{"compound": "Sc6CoTe2", "space_group": "P-62m", "method": "MACE-MPA-0 (machine-learned potential)", "formation enthalpy [eV per atom]": -0.67}